{"formula": "Al2Mo3TiC2", "sg": "P3m1, #156", "xc": "DFT-PBE", "density of electronic states g(E) within roughly 0.4 eV on either side of the Fermi level [states/eV per atom]": 0.455}